Simulation summary

[ωB97M-V//r²SCAN+rVV10] a-HfO2 surface covered with fluorine at 6.7 atoms/nm², reaction HfCl4 → HfCl3* + Cl* at a full inhibitor layer of aniline (bound by aniline → aniline*; 3.3 per nm²), 1.19 nm² supercell (remark: not checked against measurements; a surface atom is drawn up, over an unknown barrier; one patch of a glass that a learned potential made; the slab has a lower form): reaction energy to the adsorbed products, relative to the separated reactants = -0.82 eV